r²SCAN run on Mg2InSbO6 [R3, #146] finished: one-dimensional rms displacement of Mg atoms at 0 K = 0.049 Å, one-dimensional rms displacement of In atoms at 0 K = 0.032 Å, one-dimensional rms displacement of Sb atoms at 0 K = 0.028 Å, one-dimensional rms displacement of O atoms at 0 K = 0.052 Å
r2SCAN+rVV10 run on Y2Se2S [Immm, #71] finished: one-dimensional rms displacement of Y atoms at 0 K = 0.040 Å, one-dimensional rms displacement of Se atoms at 0 K = 0.042 Å, one-dimensional rms displacement of S atoms at 0 K = 0.057 Å
r2SCAN+rVV10 run on CaSn2O3 [Pnma] finished: one-dimensional rms displacement of Ca atoms at 0 K = 0.048 Å, one-dimensional rms displacement of Sn atoms at 0 K = 0.039 Å, one-dimensional rms displacement of O atoms at 0 K = 0.061 Å
r2SCAN+U run on ScCrTeO6 [P-31c, #163] finished: one-dimensional rms displacement of Sc atoms at 0 K = 0.041 Å, one-dimensional rms displacement of Cr atoms at 0 K = 0.035 Å, one-dimensional rms displacement of Te atoms at 0 K = 0.027 Å, one-dimensional rms displacement of O atoms at 0 K = 0.052 Å
r²SCAN run on Ba2SrSi6O12N2 [P-3, #147] finished: one-dimensional rms displacement of Ba atoms at 0 K = 0.039 Å, one-dimensional rms displacement of Sr atoms at 0 K = 0.043 Å, one-dimensional rms displacement of Si atoms at 0 K = 0.041 Å, one-dimensional rms displacement of O atoms at 0 K = 0.058 Å, one-dimensional rms displacement of N atoms at 0 K = 0.052 Å
r²SCAN run on Eu2Sn2O7 [Fd-3m] finished: one-dimensional rms displacement of Eu atoms at 0 K = 0.031 Å, one-dimensional rms displacement of Sn atoms at 0 K = 0.029 Å, one-dimensional rms displacement of O atoms at 0 K = 0.055 Å
r²SCAN run on Nd3NiGaS7 [P6_3, #173] finished: one-dimensional rms displacement of Nd atoms at 0 K = 0.037 Å, one-dimensional rms displacement of Ni atoms at 0 K = 0.047 Å, one-dimensional rms displacement of Ga atoms at 0 K = 0.043 Å, one-dimensional rms displacement of S atoms at 0 K = 0.051 Å
r²SCAN run on K2Na4Be2O5 [P4_2/mnm, #136] finished: one-dimensional rms displacement of K atoms at 0 K = 0.060 Å, one-dimensional rms displacement of Na atoms at 0 K = 0.063 Å, one-dimensional rms displacement of Be atoms at 0 K = 0.060 Å, one-dimensional rms displacement of O atoms at 0 K = 0.063 Å
r2SCAN+rVV10 run on 4H-PbI2 finished: one-dimensional rms displacement of Pb atoms at 0 K = 0.045 Å, one-dimensional rms displacement of I atoms at 0 K = 0.050 Å
r²SCAN run on BaSr3Zr4O12 [Pm] finished: one-dimensional rms displacement of Ba atoms at 0 K = 0.035 Å, one-dimensional rms displacement of Sr atoms at 0 K = 0.043 Å, one-dimensional rms displacement of Zr atoms at 0 K = 0.032 Å, one-dimensional rms displacement of O atoms at 0 K = 0.061 Å
r2SCAN+rVV10 run on BaTeF [C2/m, #12] finished: one-dimensional rms displacement of Ba atoms at 0 K = 0.040 Å, one-dimensional rms displacement of Te atoms at 0 K = 0.043 Å, one-dimensional rms displacement of F atoms at 0 K = 0.069 Å
r²SCAN run on chalcopyrite InGaP2 [I-42d] finished: one-dimensional rms displacement of In atoms at 0 K = 0.040 Å, one-dimensional rms displacement of Ga atoms at 0 K = 0.043 Å, one-dimensional rms displacement of P atoms at 0 K = 0.048 Å